CoRh3Sb4S4 in R3, on the lattice of CoRh3As4S4 | DFT-PBEsol | calculated direct gap Eg,dir: 1.020 eV